First-principles data

Compound  System  Method  Remark  Filled Kohn-Sham defect level relative to the conduction band minimum (charge -1, as a hydroxyl beside two trapped electrons) [eV]
H_i in a-In-Sb-O (In:Sb = 5:1)  site mean  DD-PBE0  a learned potential made the glass; not checked against measurements; leaves out levels buried in the valence band, so may be too shallow; some of its traps are shallow in r2SCAN, and may ionise in a larger cell  -1.37
interstitial H in amorphous In-Y oxide (In:Y = 5:1)  mean over sites  HSE  a learned potential made the glass; not checked against measurements; leaves out levels buried in the valence band, so may be too shallow; some of its traps are shallow in r2SCAN, and may ionise in a larger cell  -0.73